Calculated properties

| compound | case | functional | remark | result |
|---|---|---|---|---|
| InGaZnO4 in the amorphous phase | O atom (of those within 4 Å) whose 1s level changes most at an O vacancy (charge +2) | LAK with a full core hole on r²SCAN geometries | such values missed their lab check; a learned potential made the glass; some sites include a lasting rearrangement of the glass | O K-edge absorption onset averaged over the 3 sites bonded to 1 In and 2 Zn (0.25 Mb threshold, 1 eV broadening, calibrated to the measured ZnO peak) 531.44 eV; centroid of the O K-edge X-ray absorption spectrum between 528 and 548 eV, broadened by 1 eV, aligned to the experimental peak of ZnO and averaged over 64 sites 538.42 eV; O K-edge absorption centroid (528–548 eV, 1 eV broadening, calibrated to the measured ZnO peak, minimum over 64 sites) 537.91 eV; center of gravity of the O K-edge absorption spectrum between 528 and 548 eV (broadened by 1 eV, calibrated against the measured peak of ZnO, highest of 64 sites) 539.00 eV; O K-edge centroid scatter (1σ, 64 sites) 0.26 eV; O K-edge XAS centroid (528–548 eV, 1 eV broadening, calibrated to the measured ZnO peak), averaged over the 3 sites bonded to 2 Ga and 2 Zn 538.67 eV |
| amorphous indium gallium zinc oxide with an atomic ratio of In:Ga:Zn = 4:2:3 | O atom (neighbours In at 2.07 Å (which has 5 O), In at 2.12 Å (6 O), In at 2.14 Å (6 O)), no defects, quench #3, broadening = 1 eV, energy calibrated to expt. ZnO peak | LAK with a full core hole on r²SCAN geometries | such values missed their lab check; a learned potential made the glass | O K-edge onset energy (σ = 0.25 Mb) 531.16 eV; center of gravity of the O K-edge absorption from 528 to 548 eV 538.21 eV; E_peak (O K-edge XAS, peak 1 of 4) 532.8 eV; energy of the 2nd of 4 peaks in the O K-edge XANES 538.6 eV; E_peak (O K-edge absorption, peak 3 of 4) 541.1 eV; energy position of peak 4 of 4 in the O K-edge X-ray absorption near-edge structure 544.0 eV |